Simulation summary

- W₂CoIrSi₂ (space group R3̄m): HSE03 density of states within about 0.2 eV of the Fermi energy 0.499 states/eV per atom
- Zr6IrSb2 (space group P-62m): vdW-DF-cx (remark: doubtful: it includes the strain energy of another functional's geometry) formation energy -0.71 eV atom⁻¹
- Ag₅Cu₂ (space group I4/mmm): HSE06 hybrid DFT density of states within about 0.2 eV of the Fermi energy 0.242 states/eV per atom
- ZrSnS₂Se₂ (space group P3m1), -2.4% biaxial strain in the (0001) plane: HSE06@PBE calculated Eg^dir 1.989 eV